Calculated properties

[r2SCAN meta-GGA] Sc6O5 in C2/m: mean distance from O to its 6 nearest neighbours = 2.224 Å
[r2SCAN meta-GGA] Mg₆Si₂SO in C2/m: mean distance from O to its 6 nearest neighbours = 2.166 Å, mean distance from S to its 6 nearest neighbours = 2.495 Å
[r2SCAN meta-GGA] Li₄Nb₄SO₇ in Cm: mean distance from O to its 6 nearest neighbours = 2.162 Å, mean distance from S to its 6 nearest neighbours = 2.411 Å